DFT results

[MACE-MPA-0 (machine-learned potential)] Co4AgFe in Pmm2 (remark: without LO-TO splitting): top zone-centre optical mode = 221 cm^-1
[MEAM (force field)] Mn5Ni in Amm2 (remark: without LO-TO splitting): top zone-centre optical mode = 239 cm^-1